First-principles data

| compound | system | functional | remark | mean Br-Mg ICOHP for added Br bonded to 2 Mg [eV] | mean Br-Mg bond order (ICOBI) for added Br bonded to 2 Mg |
|---|---|---|---|---|---|
| initially bare MgO(100), after adsorbing 11.4 HBr per nm² | 1.41 nm² cell | r²SCAN+rVV10 | a rebuilt layer, which a real surface needn't reach; from a provisional projection | -1.31 | 0.19 |